crystal  space group  system  functional  result
La2Zr3Si4  P21/c  (30-2) surface  DFT (r2SCAN)  E_vac − E_F 3.32 eV
SrPtZn4  P-6m2  -  DFT (r2SCAN)  shear modulus 28 GPa; E-modulus 75 GPa
Lu2S3  R-3c  -  DFT (r2SCAN)  shear modulus 35 GPa; E-modulus 91 GPa
LuInO3  R-3  -  a fit to the RPA's screening (on r2SCAN's bands)  inverse screening length μ 1.45 Å⁻¹
Ag3SnP7  P21/m  -  DD-r2SCANH with spin-orbit coupling  theoretical bandgap 1.02 eV
Hf2RuAl3(11-20) slab  P63/mmc  -  DFT (PBEsol)  E_vac − E_F 4.16 eV
double perovskite NaLaMgWO6  C2/m  -  HSE06, on the structure from r2SCAN, of the electrons alone, at long wavelengths  HSE06-calculated refractive-index anisotropy Δn 0.083; HSE06 refractive index 1.971
BaCo2(PO4)2  P-3  -  HSE06, on the structure from r2SCAN+U  high-frequency dielectric constant (HSE06) 2.60
Y12Co6Cu  Im-3  -  DFT (r2SCAN)  shear modulus 25 GPa; E-modulus 64 GPa
Ca2LaZn  I4/mmm  -  r2SCAN+rVV10  shear modulus 18 GPa; E-modulus 44 GPa
Ba2Pb3O8  C2/m  -  DFT (r2SCAN)  density ρ 7.37 g/cm^3; energy relative to competing phases 2 meV per atom; E_coh per atom 4.40 eV atom⁻¹
Sc2Hf3N4  P-3m1  -  the Boltzmann equation for a metal (on r2SCAN's electron-phonon coupling, with PBEsol's spin-orbit correction)  electron MFP at room temperature (r²SCAN, incl. SOC correction if any) 4.8 nm; r2SCAN electron-phonon resistivity at room temperature, SOC-corrected where applicable 53.39 micro-ohm cm; ρ(300 K) for 8 nm × 8 nm wire (r2SCAN, SOC-corrected where applicable) 78.9 micro-ohm cm; electron mean free time in the Drude model at room temperature 10.04 fs; resistivity anisotropy ρ_max/ρ_min (r2SCAN, with any spin-orbit correction) 1.08; r2SCAN electron-phonon resistivity at room temperature in the lowest-resistivity direction, including any SOC correction 50.61 micro-ohm cm